amorphous GeSe2, reaction Se-Se + CH3OH → Se-OCH3 + H-Se of one molecule with one Se-Se bond, at one 2.38 Å bond picked for a low transition state, with the attacked Se bonded to 1 Ge and 1 Se, and the leaving Se to 1 Ge and 1 Se at an angle of 96° to the bond, at the transition state / r²SCAN+rVV10 (remark: a learned potential made the glass; a higher saddle may lie on the way) / Bader charge on the attacked Se atom: 0.14 e / Bader charge of the leaving selenium: -0.54 e / atoms-in-molecules (AIM) net charge of the molecule's oxygen: -1.04 e / q_Bader(transferred H): 0.37 e